Computed values

Task: estimate the optB88-vdW//r2SCAN+rVV10 result for the reaction O-H* + HfCpCl3 → O-HfCl3* + CpH (HfCpCl3 = trichloro(cyclopentadienyl)hafnium) at a full inhibitor layer of acetylacetone (enol) (bound by Hacac + OH* → C5H7O2* + H2O; 3.3 per nm²), less one molecule per cell, on amorphous HfO2 film surface with an areal OH density of 6.7/nm² (1.19 nm² cell) (remark: not checked against measurements; one patch of a glass that a learned potential made).
Answer: ETS relative to the separated reactants 0.71 eV, reaction barrier from the adsorbed state 1.39 eV, TS energy on the inhibited surface relative to that on the uninhibited surface, each at its best site 1.88 eV, ΔEr for forming the adsorbed products from the non-interacting reactants -0.06 eV and ΔEr for non-interacting reactants going to non-interacting products -1.57 eV